DFT results

the reaction Ta((CH3)3CN)(N(CH3)2)2(NH2)* → Ta((CH3)3CN)(HN(CH3)2)(N(CH3)2)(NH)* on N-terminated ε-TaN(10-11) by RPBE//rev-vdW-DF2 → forward activation barrier from the adsorbed reactant 0.41 eV
elementary step *Al(N(CH₃)₂)F → *Al(N(CH₃)₂) + *F on the Al termination of Al₃Ti(110) by r2SCAN+rVV10//rev-vdW-DF2 (remark: the same calculation in rev-vdW-DF2 missed its lab check) → forward activation barrier from the adsorbed reactant 1.14 eV
gas-phase reaction SiH2F2 → SiHF2 + H by PBE0-D3(BJ) (remark: not checked against measurements) → reaction enthalpy Δ_rH at T = 298 K 380.8 kJ/mol, entropy of reaction at 298 K and 1 bar 124 J/(mol K)
alpha-Al₂O₃, interstitial boron (Bᵢ) by G₀W₀@r2SCAN + r2SCAN relaxation energies (remark: a lower state may be missing; an unsure finite-size correction; the host's gap may be too narrow; not converged with the cell's size; not checked against measurements) → E(+3/+1) - E_VBM 6.00 eV
(0001)-oriented WZ Al₀.₆₇Sc₀.₃₃N between two shorted SrRuO₃(001) electrodes terminated by RuO₂ planes, 8 cation planes thick, ordered alloy with zigzag chains of the rarer cation, cubic perovskite SrRuO3 strained to fit the film, single domain by PBEsol with a finer k-mesh on r2SCAN+rVV10 geometries (remark: the same calculation in r2SCAN+rVV10 missed its lab check; the electrode is strained by up to 6.2%; an electrode reconstructed; an interface reacted; a band edge is near the Fermi level in r2SCAN+rVV10, so carriers may spill into the film; includes any change in the interface's bonding) → change in electron Schottky barrier height on polarization reversal (P away from minus toward the electrode) 1.23 eV
the reaction CH2NH* → CH2* + NH* on Ir(111) by rev-vdW-DF2 (remark: not checked against measurements) → reaction energy relative to isolated adsorbed species, without coadsorbate interactions -0.06 eV
OH- and H-passivated Si(100)-2×1 (one of each per dimer, OH lining one side of the row and H the other), Hf atom (bonded to 4 O, and to O of the surface) of intact adsorbed Hf(OMe)4, θ = 0.85 nm⁻² by PBEsol ΔSCF on r2SCAN+rVV10 geometries (remark: its lab check passed, but had no case like this; its calibration, in a metal, may not carry over; less sure for a transition metal in a compound) → Hf 4f7/2 binding energy (referenced to the vacuum level of the adsorbate-free surface, calibrated to one measured line) 20.63 eV
CNC(CH₃)NC(ads) → CNC(CH₂)NC(ads) + H(ads) on the Ru(0001) surface by r2SCAN+rVV10//rev-vdW-DF2 (remark: the same calculation in rev-vdW-DF2 missed its lab check) → forward activation barrier from the adsorbed reactant 0.68 eV
gas-phase dissociation SnMe3(OSiMe3)⁺ → SnMe3⁺ + OSiMe3 by ωB97M-V//ωB97X-D3(BJ) (remark: not checked against measurements) → reaction energy for dissociation at 0 K 2.01 eV
the gas-phase dissociative ionization e⁻ + GeMe3(SMe) → GeMe2(SMe)⁺ + CH3 + 2 e⁻ by B2GP-PLYP-D3(BJ)//ωB97X-D3(BJ) (remark: not checked against measurements) → thermochemical reaction threshold ΔE(0 K) 9.41 eV
BiIn (P4/nmm) by RPBE + Boltzmann transport with electron-phonon scattering (remark: the same calculation in r2SCAN missed its lab check on Hall coefficients for a constant mean free path; without dispersion, so weakly bound layers or chains may lie too far apart; the functionals disagree on the Hall coefficient's sign) → 295 K ordinary Hall coeff. (low field, B along a, − for electrons, + for holes) 1.39 ×10⁻¹⁰ m³/C, low-field ordinary Hall coefficient R_H at 295 K for B ∥ c -0.050 ×10⁻¹⁰ m³/C, direction-averaged ordinary low-field Hall coefficient R_H at 295 K (negative for electrons) 0.912 ×10⁻¹⁰ m³/C, phonon-limited Hall mobility at 295 K from direction-averaged transport coefficients 2.3 cm² V⁻¹ s⁻¹
a-InGaZnO₄ (cooling rate 3 K/ps), O atom (bonded to 1 In, 1 Ga and 1 Zn; 3.84 Å from the defect) at interstitial H (charge -1; as a hydroxyl; nearest metals Ga at 2.4 Å, Zn at 2.5 Å, Zn at 2.6 Å, In at 2.7 Å and In at 2.8 Å) by LAK on r2SCAN geometries (remark: such values missed their lab check; a learned potential made the glass; metals trap two of the electrons, and in HSE06 such forms are almost never as stable as charge +1; includes a lasting rearrangement of the glass) → electric quadrupole coupling constant C_Q of the O-17 nucleus 5.44 MHz
3C-SiC (F-43m), Co migration by the interstitial mechanism, path: the lowest for long-range travel, charge 0 by r²SCAN (remark: not checked against measurements) → lowest eigenvalue of the saddle-point elastic dipole tensor relative to the orientation-averaged ground state (positive for lattice expansion) -4.4 eV, middle eigenvalue of ΔP = P_saddle − ⟨P_ground state⟩, with ⟨ ⟩ the average over orientations (positive for lattice expansion) 11.7 eV, max. principal value of the migration dipole tensor, transition state minus orientational average of the ground state (> 0 for expansion) 12.2 eV
amorphous In-Ga-Zn-O (In:Ga:Zn = 1:3:6), O vacancy holding one H (charge 0; as H on metal; the missing O was bonded to 1 Ga and 3 Zn; nearest metals Zn at 1.5 Å, Ga at 2.1 Å, Zn at 2.6 Å, Zn at 3.1 Å and Ga at 3.2 Å) by HSE06 on r2SCAN geometries (remark: not checked against measurements; a learned potential made the glass; this form is never the stable one in HSE06) → rms EPR linewidth ΔB_rms (whole pattern, In, Ga and H hyperfine structure) 67.5 mT, standard deviation of the full EPR spectrum due to In, Ga and H hyperfine splittings excluding the largest-contributing nucleus 42.0 mT, PR_spin (fraction of cell, ≈150 atoms) 0.049
gaseous Te(SH)⁻, singlet, anion of: (sulfanyl)tellurium by ωB97X-D3(BJ) → Te Hirshfeld charge -0.69 e, Hirshfeld charge of the sulfanyl group -0.31 e
reaction SiCl2CH3* → SiClCH3* + Cl* on Si-terminated ZrSi2(021) (axes c < a < b) by harmonic transition-state theory on r2SCAN+rVV10//rev-vdW-DF2 (remark: the same calculation in rev-vdW-DF2 missed its lab check on barriers; the barrier may be too low, as DFT didn't follow the whole path) → log10 of the forward rate coefficient in s⁻¹ at 200 °C 6.5, log10 of the forward rate coefficient in s⁻¹ at 300 °C 7.6, log10 of the forward rate coefficient in s⁻¹ at 400 °C 8.3, log10 k_b (s⁻¹ per site, unit coverages) at 300 °C 2.2
amorphous In-Ga-Zn oxide (In:Ga:Zn = 3:1:2), In atom (bonded to 6 O at 2.12 to 2.30 Å), defect-free, quenched sample 4 by LAK on r2SCAN geometries (remark: such values missed their lab check, which had only other elements; a learned potential made the glass) → C_Q(¹¹⁵In) -75 MHz
sinoite (N₂OSi₂), silicon vacancy defect (v_Si), M_tot = 1 μ_B at q = -3, M_tot = 0 μ_B at q = -4 by HISS (remark: an unsure charge correction; such barriers missed their lab check, and real ones can be far lower) → E_b,n (classical, CC diagram, q = -3 before capture) 0.36 eV, Marcus-theory energy barrier to electron capture, initial charge -3 0.40 eV
freestanding Hf₀.₅Zr₀.₅O₂ membrane with (100) faces and 6 cation layers, derived from the monoclinic P21/c polymorph, 27 Å² in-plane cell with alternate Hf and Zr layers, 1 O replaced by 1 × 2 Cl at each of the two surfaces by one-shot HSE06 on r2SCAN+rVV10 orbitals and geometries (remark: not checked against measurements; the k-mesh can miss a band edge) → electron affinity measured from the bulk E_C to the mean of the two surface vacuum levels 4.29 eV
intermediate in the aqueous cleavage of the Si-O bond of Si(OSiH3)(CH3)2-OSiH3 (a cluster model of a low-k organosilicate) by HF2⁻, 3 further explicit waters, etchant at 1 mol/L, associative path; at this point: adduct by B3LYP-D4/C-PCM → Si–O(leaving group) distance 1.903 angstrom, Si–F distance to the incoming group 1.813 angstrom, ∠(new bond, bond to LG) 174 degrees
perovskite-structured SrTiO₃, -0.5% biaxially strained (110) film, Cm structure by r2SCAN+rVV10 (remark: not checked against measurements; its symmetry isn't settled) → average Sr bond length 2.735 angstrom, min. Sr bond length 2.599 angstrom, ECoN(Sr) 11.6, greatest distance of any Sr atom from its ideal site 0.02 angstrom, average Ti bond length 1.947 angstrom, min. Ti bond length 1.928 angstrom
amorphous In-Ga-Zn-O (In:Ga:Zn = 2:1:1), In atom (neighbours O at 2.03, 2.12, 2.15, 2.16 and 2.47 Å; nearest metal Ga at 3.10 Å; 2.49 Å from the defect) at an O vacancy (charge +1; the missing O was bonded to 3 In and 1 Zn; nearest metals In at 1.4 Å, In at 2.5 Å, In at 2.6 Å, Zn at 2.6 Å and Zn at 3.6 Å) by r²SCAN (remark: not checked against measurements; a learned potential made the glass; it may ionize in a larger cell; this method's Ga and In couplings were 30 to 70% too small in two measured radicals; the isotropic part lacks core polarization; this form is never the stable one in HSE06) → isotropic hyperfine constant A_iso of ¹¹⁵In 453 MHz, ¹¹⁵In A-tensor principal value (smallest by absolute value) 445 MHz, intermediate-magnitude principal value of the ¹¹⁵In hyperfine tensor 446 MHz, strongest principal hyperfine coupling to the indium-115 nucleus 469 MHz
non-crystalline Ga-Zn oxide of metal composition Ga:Zn = 1:5, O atom (bonded to 1 Ga and 2 Zn at 1.78 to 1.95 Å), undefected host, quenched structure no. 1 by r²SCAN (remark: such values missed their lab check; a learned potential made the glass) → electric quadrupole coupling constant C_Q of the O-17 nucleus 4.33 MHz, electric field gradient asymmetry parameter 0.61
zinc-blende AsGa (F-43m), gallium vacancy defect (v_Ga), M_tot = 1 μ_B at q = -2, M_tot = 0 μ_B at q = -3 by HSE06 (remark: such energies were too low in their lab check) → vertical transition energy for radiative electron capture, initial charge state -2 0.38 eV, vertical photoionisation energy for hole release from charge state -2 0.97 eV